DFT results

The nearest metal to an H on metal at an O vacancy holding two H (charge 0) in amorphous mixed oxide of indium, gallium and zinc in the atomic proportions 3:1:1 was studied in HSE06 on r2SCAN geometries (remark: such values missed their lab check; a learned potential made the glass; some sites aren't minima in HSE06; some sites include a lasting rearrangement of the glass), where its size of the quadrupole coupling C_Q of ⁶⁷Zn (mean over 7 sites where that is Zn) equals 16.4 MHz, its size of the quadrupole coupling C_Q of ⁶⁷Zn (lowest of 7 sites where that is Zn) equals 9.8 MHz, its size of the quadrupole coupling C_Q of ⁶⁷Zn (highest of 7 sites where that is Zn) equals 21.8 MHz and its scatter (1σ) of the size of the quadrupole coupling C_Q of ⁶⁷Zn (over 7 sites where that is Zn) equals 4.8 MHz.
Within HSE06 on r2SCAN geometries, the nearest metal to an H on metal at an O vacancy holding two H (charge 0) in amorphous mixed oxide of indium, gallium and zinc in the atomic proportions 1:1:2 (remark: such values missed their lab check; a learned potential made the glass; some sites include a lasting rearrangement of the glass) is found to have a size of the quadrupole coupling C_Q of ⁶⁷Zn (mean over 7 sites where that is Zn) of 20.0 MHz, a size of the quadrupole coupling C_Q of ⁶⁷Zn (lowest of 7 sites where that is Zn) of 13.2 MHz, a size of the quadrupole coupling C_Q of ⁶⁷Zn (highest of 7 sites where that is Zn) of 34.0 MHz and a scatter (1σ) of the size of the quadrupole coupling C_Q of ⁶⁷Zn (over 7 sites where that is Zn) of 7.4 MHz.
Within HSE06 on r2SCAN geometries, a metal with a share of the trapped electrons at an O vacancy (charge 0) in amorphous ternary oxide containing indium and zinc in a mole ratio of 1 to 5 (remark: such values missed their lab check; a learned potential made the glass; some sites may ionize in a larger cell; some sites include a lasting rearrangement of the glass) is found to have a size of the quadrupole coupling C_Q of ⁶⁷Zn (mean over 29 sites where that is Zn) of 21.8 MHz, a size of the quadrupole coupling C_Q of ⁶⁷Zn (lowest of 29 sites where that is Zn) of 9.6 MHz, a size of the quadrupole coupling C_Q of ⁶⁷Zn (highest of 29 sites where that is Zn) of 55.3 MHz, a scatter (1σ) of the size of the quadrupole coupling C_Q of ⁶⁷Zn (over 29 sites where that is Zn) of 12.2 MHz, a size of the quadrupole coupling C_Q of ⁶⁷Zn (mean over the 4 sites where it's bonded to 2 O) of 43.2 MHz and a size of the quadrupole coupling C_Q of ⁶⁷Zn (mean over the 25 sites where it's bonded to 3 O) of 18.4 MHz.
A metal with a share of the trapped electrons at an O vacancy holding one H (charge -1; with two electrons trapped on metals) in underdense amorphous InGaZnO4 of density 5.24 g/cm³ was studied in HSE06 on r2SCAN geometries (remark: such values missed their lab check; a learned potential made the glass; some sites may ionize in a larger cell; most sites are probably less stable than at charge +1), where its size of the quadrupole coupling C_Q of ⁶⁷Zn (mean over 11 sites where that is Zn) equals 22.0 MHz, its size of the quadrupole coupling C_Q of ⁶⁷Zn (lowest of 11 sites where that is Zn) equals 9.3 MHz, its size of the quadrupole coupling C_Q of ⁶⁷Zn (highest of 11 sites where that is Zn) equals 47.5 MHz, its scatter (1σ) of the size of the quadrupole coupling C_Q of ⁶⁷Zn (over 11 sites where that is Zn) equals 11.3 MHz, its size of the quadrupole coupling C_Q of ⁶⁷Zn (mean over the 3 sites where it's bonded to 2 O and 1 H) equals 27.5 MHz and its size of the quadrupole coupling C_Q of ⁶⁷Zn (mean over the 7 sites where it's bonded to 3 O) equals 16.1 MHz.
A metal with a share of the trapped electrons at an O vacancy holding one H (charge -1; with two electrons trapped on metals) in amorphous Ga-Zn oxide (Ga:Zn = 1:5) was studied in HSE06 on r2SCAN geometries (remark: such values missed their lab check; a learned potential made the glass; some sites may ionize in a larger cell; some sites aren't minima in HSE06; most sites are probably less stable than at charge +1), where its size of the quadrupole coupling C_Q of ⁶⁷Zn (mean over the 19 sites where it's bonded to 3 O) equals 19.2 MHz.